Calculated properties

the reaction Nb(N(CH3)2)5* → Nb(N(CH3)2)4* + N(CH3)2* on Si-terminated NbSi2(10-12) by r2SCAN+rVV10//rev-vdW-DF2 (remark: the same calculation in rev-vdW-DF2 missed its lab check; an earlier saddle may be higher) => E_TS − E_IS, with the adsorbed reactant as initial state 0.14 eV, E_TS relative to the gas-phase reactant -0.86 eV
Al(C2H5)3Br(ads) → Al(C2H5)2Br(ads) + C2H5(ads) on Al3Ti(110) with Al termination by r2SCAN+rVV10//rev-vdW-DF2 (remark: the same calculation in rev-vdW-DF2 missed its lab check; only an estimate, as no saddle converged; a reactant or product has no intact minimum) => E_TS − E_IS, with the adsorbed reactant as initial state 0.39 eV
C2H4(ads) → CH2CH(ads) + H(ads) on the W(110) surface by rev-vdW-DF2 (remark: this method missed its lab check) => E_TS − E_IS, with the adsorbed reactant as initial state 0.31 eV, E_TS relative to the gas-phase reactant -1.57 eV
the reaction SiH2N(CH3)2* → N(CH3)2* + SiH2* on Si-terminated Mo3Si(110) by optB88-vdW//rev-vdW-DF2 (remark: the same calculation in rev-vdW-DF2 missed its lab check; further bonds break past the saddle) => E_TS − E_IS, with the adsorbed reactant as initial state 0.87 eV
the reaction SiH2OC(CH3)(CHC(CH3)(O))* → acac* + SiH2* on Ru/Si-terminated CsCl-type RuSi(110), acac: acetylacetonate by r2SCAN+rVV10//rev-vdW-DF2 (remark: the same calculation in rev-vdW-DF2 missed its lab check) => E_TS − E_IS, with the adsorbed reactant as initial state 1.13 eV
the reaction CHC(C)CHCHC* → CHCHC* + CHCC* on Si-terminated NiSi2(111) by rev-vdW-DF2 (remark: this method missed its lab check; the surface itself rearranges) => E_TS − E_IS, with the adsorbed reactant as initial state 1.01 eV
reaction Ru(chd)(CO)3* → Ru(CO)3* + chd* on Ru(0001) precovered with 7.5 NH per nm², 1.59 nm² cell, chd: 1,3-cyclohexadiene by r2SCAN+rVV10//rev-vdW-DF2 (remark: the same calculation in rev-vdW-DF2 missed its lab check on clean surfaces' barriers; only an estimate, as no saddle converged) => E_TS − E_IS, with the adsorbed reactant as initial state 2.08 eV, E_TS relative to the gas-phase reactant -1.52 eV
the reaction CH3C* → CH3* + C* on Co/Si-terminated CoSi(100) by rev-vdW-DF2 (remark: this method missed its lab check) => E_TS − E_IS, with the adsorbed reactant as initial state 2.12 eV
SiBr3I_ads → SiBr3_ads + I_ads on silicon-terminated tetragonal WSi2(112) by rev-vdW-DF2 (remark: this method missed its lab check; an adsorbate has partly split) => E_TS − E_IS, with the adsorbed reactant as initial state 0.34 eV
CCHCHCHO(ads) → CCHCCHO(ads) + H(ads) on the Mo(321) surface by optB88-vdW//rev-vdW-DF2 (remark: the same calculation in rev-vdW-DF2 missed its lab check) => E_TS − E_IS, with the adsorbed reactant as initial state 0.55 eV
elementary step CH3NCH2* → CH2NCH2* + H* at the Ni/Si-terminated (111) surface of NiSi by RPBE//rev-vdW-DF2 => E_TS − E_IS, with the adsorbed reactant as initial state 1.10 eV, E_TS relative to the gas-phase reactant -0.38 eV
IrHCl2(ads) → IrCl2(ads) + H(ads) on the Ir(111) surface by rev-vdW-DF2 (remark: this method missed its lab check) => E_TS − E_IS, with the adsorbed reactant as initial state 0.37 eV
reaction Al(N(CH3)2)2(iPr-amd)* → Al(N(CH3)2)(iPr-amd)* + N(CH3)2* on Al/Co-terminated CoAl(110), iPr-amd: N,N'-diisopropylacetamidinate by RPBE//rev-vdW-DF2 (remark: the reactant is unbound in this method, so this means little) => E_TS − E_IS, with the adsorbed reactant as initial state 0.55 eV
elementary step AlFI* → AlF* + I* at the Al/Ni-terminated (110) surface of NiAl by r2SCAN+rVV10//rev-vdW-DF2 (remark: the same calculation in rev-vdW-DF2 missed its lab check) => E_TS − E_IS, with the adsorbed reactant as initial state 0.17 eV
H2O* → OH* + H* on the Al-terminated Al3Ta(110) surface by RPBE//rev-vdW-DF2 => E_TS − E_IS, with the adsorbed reactant as initial state 0.62 eV, E_TS relative to the gas-phase reactant 0.36 eV
the reaction BHCl* → BH* + Cl* on Cu(111) by r2SCAN+rVV10//rev-vdW-DF2 (remark: the same calculation in rev-vdW-DF2 missed its lab check) => E_TS − E_IS, with the adsorbed reactant as initial state 0.43 eV
TaCl3* → TaCl2* + Cl* on the Si-terminated TaSi2(10-12) surface by optB88-vdW//rev-vdW-DF2 (remark: the same calculation in rev-vdW-DF2 missed its lab check; the surface itself rearranges; the saddle is mainly another motion than the bond's breaking) => E_TS − E_IS, with the adsorbed reactant as initial state 0.43 eV
Ti(CH3)F3 dissociation into TiF3 and CH3 on the Al-terminated (110) surface of γ-TiAl by rev-vdW-DF2 (remark: this method missed its lab check) => E_TS − E_IS, with the adsorbed reactant as initial state 0.98 eV
the reaction AlH2(CH3)* → AlH(CH3)* + H* on Al/Ir-terminated IrAl(110) by optB88-vdW//rev-vdW-DF2 (remark: the same calculation in rev-vdW-DF2 missed its lab check; a bond is so stretched that an adsorbate may be little more than its pieces) => E_TS − E_IS, with the adsorbed reactant as initial state 0.14 eV
the reaction cyclo[C(CH2CH3)(SiI3)CHCHCHCH]* → (EtCp)* + SiI3* on Ni-terminated δ-Ni2Si(100) (axes b < a < c) by RPBE//rev-vdW-DF2 (remark: the path may rise further; only an estimate, as no saddle converged; further bonds break past the saddle) => E_TS − E_IS, with the adsorbed reactant as initial state 0.61 eV, E_TS relative to the gas-phase reactant 0.24 eV
dissociation of adsorbed Ta(NH2)Cl4 to adsorbed TaCl4 and NH2 on N-terminated ε-TaN(10-11) by optB88-vdW//rev-vdW-DF2 (remark: the same calculation in rev-vdW-DF2 missed its lab check; a bond is so stretched that an adsorbate may be little more than its pieces) => E_TS − E_IS, with the adsorbed reactant as initial state 0.23 eV
reaction Sc(cyclo[CCHCHCHCH])Cp2* → ScCp2* + cyclo[CCHCHCHCH]* on Al/Sc-terminated Al3Sc(111) by r2SCAN+rVV10//rev-vdW-DF2 (remark: the same calculation in rev-vdW-DF2 missed its lab check; the surface itself rearranges) => E_TS − E_IS, with the adsorbed reactant as initial state 0.76 eV
the reaction Mo((CH3)3CN)* → Mo(CH3C(CH2)(CH3)N)* + H* on Mo/N-terminated β-Mo2N(001) by r2SCAN+rVV10//rev-vdW-DF2 (remark: the same calculation in rev-vdW-DF2 missed its lab check; the program warned about an electronic state) => E_TS − E_IS, with the adsorbed reactant as initial state 0.92 eV
CH2N(ads) → CH2(ads) + N(ads) on the Rh(111) surface by r2SCAN+rVV10//rev-vdW-DF2 (remark: the same calculation in rev-vdW-DF2 missed its lab check; the slab's lower magnetic state isn't used) => E_TS − E_IS, with the adsorbed reactant as initial state 1.57 eV
the reaction COOH* → CO2* + H* on Ni(111) by r2SCAN+rVV10//rev-vdW-DF2 (remark: the same calculation in rev-vdW-DF2 missed its lab check) => E_TS − E_IS, with the adsorbed reactant as initial state 1.05 eV
reaction Hf(N(CH3)2)3(NH2)* → Hf(N(CH3)2)3* + NH2* on Hf/N-terminated HfN(100) by optB88-vdW//rev-vdW-DF2 (remark: the same calculation in rev-vdW-DF2 missed its lab check) => E_TS − E_IS, with the adsorbed reactant as initial state 1.18 eV
elementary step CH3NH* → CH2NH* + H* over the silicon-terminated (021) facet of C49-phase TiSi2 (axis convention a < c < b) by rev-vdW-DF2 (remark: this method missed its lab check) => E_TS − E_IS, with the adsorbed reactant as initial state 1.47 eV
the reaction H2* → 2 H* on Si-terminated PtSi(011) (axes b < a < c) by rev-vdW-DF2 (remark: this method missed its lab check) => E_TS − E_IS, with the adsorbed reactant as initial state 0.43 eV, E_TS relative to the gas-phase reactant 0.37 eV
decomposition of adsorbed SiBr2Cl to adsorbed SiBr2 and adsorbed Cl on the silicon-terminated (10-11) face of hexagonal MoSi2 by RPBE//rev-vdW-DF2 (remark: the surface itself rearranges) => E_TS − E_IS, with the adsorbed reactant as initial state 0.31 eV
the reaction TiNBr3* → TiNBr2* + Br* on N/Ti-terminated TiN(100) by optB88-vdW//rev-vdW-DF2 (remark: the same calculation in rev-vdW-DF2 missed its lab check) => E_TS − E_IS, with the adsorbed reactant as initial state 0.47 eV
the reaction CNH* → NH* + C* on Si-terminated CoSi2(111) by optB88-vdW//rev-vdW-DF2 (remark: the same calculation in rev-vdW-DF2 missed its lab check; the surface itself rearranges) => E_TS − E_IS, with the adsorbed reactant as initial state 1.55 eV